Computed values

Q: What does RPBE give for a 5-atom Ag cluster on bare RuO2(110) (lowest form found, unreacted with the surface) (remark: the same calculation in r2SCAN+rVV10 missed its lab check; the slab's magnetism may be an artefact)?
A: The Eb = [n E_adatom/slab − E_cluster/slab − (n − 1) E_slab]/n is 0.59 eV, the binding energy of one atom to the rest of the adsorbed cluster, relative to an isolated adatom (positive if bound) is 0.89 eV, the E_f/atom, referenced to the bulk metal is 0.43 eV, the average energy per atom needed to remove all atoms of the cluster from the surface to vacuum as free atoms is 1.59 eV and the E_3 + E_2 − EN (adsorbed clusters, N the total number of atoms) is 0.39 eV.

Task: estimate the r2SCAN+rVV10 result for a 2-atom Ag nanocluster on the (101) face of α-cristobalite SiO2 carrying 2.4 Me3SiO groups/nm² and 2.4 OH groups/nm² (most favorable adsorption geometry found, cluster unreacted with the surface) (remark: this method missed its lab check; an atom lies within the surface; may include a change of the surface itself; the flat form isn't level).
Answer: Eb = [n E_adatom/slab − E_cluster/slab − (n − 1) E_slab]/n 0.97 eV and binding energy of one atom to the rest of the adsorbed cluster, relative to an isolated adatom (positive if bound) 1.94 eV

Task: estimate the rev-vdW-DF2 result for a 2-atom Mo cluster on hydroxylated monoclinic HfO2(-111), with 2.3 terminal OH and 2.3 bridging OH per nm² (lowest form found, unreacted with the surface) (remark: the same calculation in r2SCAN+rVV10 missed its lab check; the intact adatom is only metastable).
Answer: Eb = [n E_adatom/slab − E_cluster/slab − (n − 1) E_slab]/n 1.57 eV and binding energy of one atom to the rest of the adsorbed cluster, relative to an isolated adatom (positive if bound) 3.14 eV

Q: What does r2SCAN+rVV10 give for Fe3 cluster adsorbed on monolayer MoTe2 (most favorable adsorption geometry found, cluster unreacted with the surface) (remark: this method missed its lab check; an atom lies within the surface; includes the cost of raising sunken adatoms to the surface; rests on an intact structure that is metastable against reacting with the surface)?
A: The Eb = [n E_adatom/slab − E_cluster/slab − (n − 1) E_slab]/n is -0.86 eV and the binding energy of one atom to the rest of the adsorbed cluster, relative to an isolated adatom (positive if bound) is -0.50 eV.

Q: What does RPBE give for a 3-atom rhenium nucleus on clean θ-TaN(0001) (Ta-terminated) (most favorable adsorption geometry found, cluster unreacted with the surface) (remark: the same calculation in r2SCAN+rVV10 missed its lab check)?
A: The Eb = [n E_adatom/slab − E_cluster/slab − (n − 1) E_slab]/n is -0.02 eV, the binding energy of one atom to the rest of the adsorbed cluster, relative to an isolated adatom (positive if bound) is 0.12 eV, the E_f/atom, referenced to the bulk metal is 0.82 eV and the average energy per atom needed to remove all atoms of the cluster from the surface to vacuum as free atoms is 6.23 eV.

Task: estimate the PBEsol result for a cluster of 3 Sb atoms on a single layer of 1T-SnS2 (most favorable adsorption geometry found, cluster unreacted with the surface) (remark: the same calculation in r2SCAN+rVV10 missed its lab check).
Answer: Eb = [n E_adatom/slab − E_cluster/slab − (n − 1) E_slab]/n 0.92 eV, binding energy of one atom to the rest of the adsorbed cluster, relative to an isolated adatom (positive if bound) 1.74 eV and average energy per atom needed to remove all atoms of the cluster from the surface to vacuum as free atoms 2.47 eV

Task: estimate the HSE06+D3(BJ)//r2SCAN+rVV10 result for Bi4 cluster adsorbed on monolayer MoSe2 (most favorable adsorption geometry found, cluster unreacted with the surface) (remark: the same calculation in r2SCAN+rVV10 missed its lab check).
Answer: Eb = [n E_adatom/slab − E_cluster/slab − (n − 1) E_slab]/n 1.82 eV, average energy per atom needed to remove all atoms of the cluster from the surface to vacuum as free atoms 2.41 eV and E_2 + E_2 − EN (adsorbed clusters, N the total number of atoms) 3.20 eV

Q: What does PBEsol give for Mn_3 on TiN(111):O, with O in all sites of the next N layer (most favorable adsorption geometry found, cluster unreacted with the surface) (remark: the same calculation in r2SCAN+rVV10 missed its lab check; an idealized termination)?
A: The Eb = [n E_adatom/slab − E_cluster/slab − (n − 1) E_slab]/n is -0.18 eV, the binding energy of one atom to the rest of the adsorbed cluster, relative to an isolated adatom (positive if bound) is -0.02 eV and the average energy per atom needed to remove all atoms of the cluster from the surface to vacuum as free atoms is 2.84 eV.

Task: estimate the PBEsol result for a 3-atom Ru cluster on bare Si(100), with buckled dimers (p(2×2)) (lowest form found, including any reaction with the surface) (remark: the same calculation in r2SCAN+rVV10 missed its lab check; an atom lies within the surface; the lowest form lies wholly beneath the top layer; it reacts with the surface, and a lower structure may well be missing).
Answer: Eb = [n E_adatom/slab − E_cluster/slab − (n − 1) E_slab]/n -0.82 eV and E_f/atom, referenced to the bulk metal -0.23 eV

Q: What does PBEsol give for a cluster of 2 Mn atoms on W(110) precovered with 0.5 ML of O at threefold sites in a (2×1) pattern (lowest-energy motif found, surface reactions not excluded) (remark: the same calculation in r2SCAN+rVV10 missed its lab check; it reacts with the surface, and a lower structure may well be missing)?
A: The Eb = [n E_adatom/slab − E_cluster/slab − (n − 1) E_slab]/n is 0.12 eV and the average energy per atom needed to remove all atoms of the cluster from the surface to vacuum as free atoms is 3.24 eV.

Task: estimate the PBEsol result for 4-atom Zn nucleus on a Cu(111) substrate (most favorable adsorption geometry found, cluster unreacted with the surface) (remark: the same calculation in r2SCAN+rVV10 missed its lab check; a larger cell may hold a lower, longer shape).
Answer: Eb = [n E_adatom/slab − E_cluster/slab − (n − 1) E_slab]/n 0.07 eV, binding energy of one atom to the rest of the adsorbed cluster, relative to an isolated adatom (positive if bound) 0.02 eV, E_f/atom, referenced to the bulk metal 0.10 eV, average energy per atom needed to remove all atoms of the cluster from the surface to vacuum as free atoms 1.49 eV and E_2 + E_2 − EN (adsorbed clusters, N the total number of atoms) 0.29 eV

Q: What does rev-vdW-DF2 give for a 6-atom Mn cluster on the bare GaN(10-10) surface (most favorable adsorption geometry found, cluster unreacted with the surface) (remark: the same calculation in r2SCAN+rVV10 missed its lab check; the intact adatom is only metastable; a larger cell may hold a lower, longer shape; the flat form isn't level)?
A: The Eb = [n E_adatom/slab − E_cluster/slab − (n − 1) E_slab]/n is 0.46 eV and the binding energy of one atom to the rest of the adsorbed cluster, relative to an isolated adatom (positive if bound) is 0.30 eV.